{"compound": "Al1 Sc1 Ti1 Zr1", "space_group": "P4/nmm", "system": "(100) slab, film thickness 10.4 Å", "method": "DFT (r2SCAN)", "theoretical band gap [eV]": 0.0}
{"compound": "Al1 In2 Mg1 Sn2", "space_group": "Ibam", "method": "DFT (r2SCAN)", "remark": "doubtful", "density of states within about 0.4 eV of the Fermi level [states/eV per atom]": 0.302}
{"compound": "Al5 Co1 Rh4", "space_group": "P4/mmm", "system": "(101) slab, film thickness 11.6 Å", "method": "MS-PBEl", "work function [eV]": 3.8}
{"compound": "Bi2 F12 Zn1", "system": "neutral missing F atom (site 3 of 6) in a sheet, 30-atom host supercell", "method": "DFT (r2SCAN)", "largest spin moment on one atom [μB]": 0.199}
{"compound": "Ag1 Bi1 Cl6 Rb2", "space_group": "I4/m", "method": "DFT (r2SCAN)", "mean electron mass [m_e]": 0.51}
{"compound": "ordered Hf0.6Ti0.4S2", "space_group": "C2/m", "system": "atomically thin sheet, 1-layer slab", "method": "HSE06+D3(BJ)", "electron affinity [eV]": 5.4}
{"compound": "S3 Se2 Te1 Ti3", "space_group": "P1", "method": "vdW-DF-cx", "theoretical band gap [eV]": 0.0}
{"compound": "Ba1 P3 Zn3", "space_group": "Pm-3n", "system": "Zn-site Mg, 1 of 12 replaced", "method": "DFT-PBEsol", "substitution energy [eV]": -0.3}